DFT results

Compound  Space group  Case  Theory  Remark  Result
AgF₄La  P4/mmm, no. 123  -  DFT-PBEsol  -  lowest optical phonon at the zone centre (negative if imaginary) 73.97 cm⁻¹; mean electronic relative permittivity 2.812; mean linear thermal expansion coefficient at 300 K 21.75 10⁻⁶/K; thermal expansion coefficient across the c axis at 300 K 16.18 10⁻⁶/K; thermal expansion coefficient along the c axis at 300 K 32.89 10⁻⁶/K; mean Grüneisen parameter at 300 K 1.938
GaInNa₂Se₄  I4̄, no. 82  -  DFT-PBEsol  -  hole mass (harmonic mean over directions) 0.468 m_e; shear modulus (Hill average) 7.78 GPa; Young's modulus (Hill average) 21.24 GPa; elastic constant C11 54.97 GPa; elastic constant C12 24.49 GPa
BiBrCa₄Te₂  I4/mmm, no. 139  -  DFT-PBEsol  -  computed band gap 0.94 eV
SSeSr₂  R3m, no. 160  -  DFT-PBEsol  -  volume 28.4 Å³ per atom
AgFe₄Pd₆Zn  I4/mmm, no. 139  -  DFT-HSE06  doubtful: the cell isn't fully relaxed  magnetic moment 1.27 μB per atom
CaF₆KSc  P6̄, no. 174  -  PET-MAD-S 1.6 (machine-learned potential)  -  volume 12.2 Å³ per atom
AlO₄ScZn  R3m, no. 160  -3.6% [0001] uniaxial strain, lateral dimensions fixed  DFT (LDA)  -  energy relative to the unstrained cell 14.70 meV/atom; uniaxial stress, positive in tension -12.82 GPa
Cl₂LiO₄Sb₃  Amm2, no. 38  -  PBEsol+D3  -  volume 16.1 Å³ per atom